DFT results

According to r2SCAN+rVV10, C16H19NO3S (P1, No. 1) has a C–H nearest-neighbor distance of 1.08 angstrom, a C–O nearest-neighbor distance of 1.23 angstrom, a C–N nearest-neighbor distance of 1.35 angstrom, a dNN(C–C) of 1.38 angstrom and a C–S nearest-neighbor distance of 1.75 angstrom.
According to r2SCAN+rVV10, ZnSb2Te (R3m, No. 160) has a Zn–Te nearest-neighbor distance of 2.60 angstrom, a Zn–Sb nearest-neighbor distance of 2.70 angstrom and a dNN(Sb–Sb) of 2.89 angstrom.
According to DFT-r2SCAN, La6Co13Tl (I4/mcm, No. 140) has a dNN(Co–Co) of 2.36 angstrom, a La–Co nearest-neighbor distance of 3.05 angstrom and a La–Tl nearest-neighbor distance of 3.41 angstrom.
According to DFT-r2SCAN, BaAu2GaSn (P4/nmm, No. 129) has an Au–Ga nearest-neighbor distance of 2.65 angstrom, an Au–Sn nearest-neighbor distance of 2.79 angstrom and a Ba–Ga nearest-neighbor distance of 3.57 angstrom.